Calculated properties

formula & space group & case & method & remark & result & experiment \\
\hline
Li2AuP & P6_3/mmc, no. 194 & - & GGA-PBE & - & lattice constant a 4.294 Å; lattice constant c 7.795 Å & - \\
Sb4SeS5 & Cm, no. 8 & - & PBE+D3(BJ) & - & lattice constant a 18.38 Å; b 3.903 Å; lattice constant c 6.760 Å; density 5.013 g/cm3; average nearest-neighbor distance ⟨d_NN⟩ 2.706 Å; β (conventional cell) 97.12 deg & - \\
In5AlSb6 & Pmm2, no. 25 & tin substitutional on antimony (site 2 of 4), 1 of 12 replaced & GGA-PBEsol & - & lattice constant a 4.561 Å; b 13.59 Å; lattice constant c 6.502 Å; mean distance between the dopant and its 4 nearest neighbours 2.726 Å; ΔV/V (per-atom volumes) -0.305 % & - \\
InGaSe2 & Pm, no. 6 & zinc substitutional on gallium (site 3 of 4), 1 of 8 replaced & PBE+D3(BJ) & - & lattice constant a 8.341 Å; b 3.910 Å; lattice constant c 13.58 Å; mean distance between the dopant and its 4 nearest neighbours 2.502 Å; ΔV/V (per-atom volumes) -0.884 % & - \\
thiogallate-type cadmium thioaluminate & - & - & GGA-PBEsol & - & lattice constant a 5.519 Å; lattice constant c 10.14 Å & a = 5.564, c = 10.32 Å (thiogallate) \\
TaMoTe4 & P-6m2, no. 187 & - & rev-vdW-DF2 & - & lattice constant a 3.606 Å; lattice constant c 13.89 Å & - \\
Sr3AlN3 & P6_3/m, no. 176 & - & GGA-PBEsol & - & lattice constant a 7.538 Å; lattice constant c 5.322 Å; density 4.209 g/cm3; average nearest-neighbor distance ⟨d_NN⟩ 2.139 Å; separation of the closest pair of atoms 1.852 Å & - \\
SnSi6C7 & R3m, no. 160 & - & GGA-PBEsol & - & lattice constant a 3.148 Å; lattice constant c 54.31 Å & - \\
zircon-type ScPO4 & I41/amd & As substituting for P, 1 in 6 & r²SCAN & - & lattice constant a 6.621 Å; lattice constant c 5.860 Å; mean distance between the dopant and its 4 nearest neighbours 1.679 Å; ΔV/V (per-atom volumes) 1.905 % & - \\
MnFe2Co2 & Imm2, no. 44 & - & GGA-PBEsol & doubtful & lattice constant a 2.427 Å; b 3.450 Å; lattice constant c 12.17 Å & - \\
Sn3Ge3N8 & R3, no. 146 & - & GGA-PBEsol & - & lattice constant a 10.06 Å; lattice constant c 6.247 Å & - \\
KScBr4 & Cmmm, no. 65 & - & GGA-PBE & - & lattice constant a 10.12 Å; b 10.63 Å; lattice constant c 4.127 Å; density 3.019 g/cm3; average nearest-neighbor distance ⟨d_NN⟩ 2.747 Å; separation of the closest pair of atoms 2.594 Å & - \\